## TlInS2 in R-3m
r2SCAN results
formation energy: -0.70 eV/atom

## Ag₃P₁₁ (silver phosphide) in Cm
r2SCAN results
remark: without LO-TO splitting
highest zone-center phonon: 482 cm-1

## FeOF in P4₂/m, at 600 K
r²SCAN+U results
lattice thermal conductivity (a): 3.2 W/(m K)
lattice thermal conductivity (b): 3.2 W/(m K)
lattice thermal conductivity (c): 5.6 W/(m K)

## CuZn₂GaTe₄ (copper zinc gallium telluride) in I4̄2m, free holes
r²SCAN + spin-orbit coupling results
remark: The undoped crystal's own electrons and holes change the coefficient by 10 μV/K or more up to 10¹⁸ per cm³ at 900 K, and the second set's often at heavier doping and lower temperature too. Those values hang on the gap, and on giving electrons and holes the same relaxation time. r2SCAN usually makes a gap too narrow. HSE06 gives these bands a gap of 1.54 eV
highest power factor over relaxation time (with a coefficient of at least 100 microvolt per K, 600 K): 16 ×10¹⁰ W/(m K² s)
highest power factor over relaxation time (with a coefficient of at least 100 microvolt per K, 900 K): 33 ×10¹⁰ W/(m K² s)

## TiBaSi₃O₉ in P6̄c2
r2SCAN results
strongest infrared line: 923 cm-1
strongest infrared line's intensity: 3913 km/mol
total infrared intensity: 14716 km/mol
highest polar longitudinal frequency: 1105 cm-1

## ordered WTe₀.₅Se₁.₅ in P3m1
r2SCAN results
refractive indices for light polarised (across c): 3.937
refractive indices for light polarised (along c): 2.606

## HgAg₂SiS₄ in I4̄2m
r2SCAN results
remark: signs depend on the cell's orientation
piezoelectric strain coefficient (d14): -22.1 pC/N
piezoelectric strain coefficient (d36): -4.5 pC/N

## Zn3(BO3)(PO4) in Cm, at 600 K
r2SCAN results
frequency below which heat is carried (50%): 55 cm-1
frequency below which heat is carried (90%): 266 cm-1